DFT results

Sn2SSeTe2 in C2/m; r2SCAN; density of states within about 0.4 eV of the Fermi level 0.225 states/eV per atom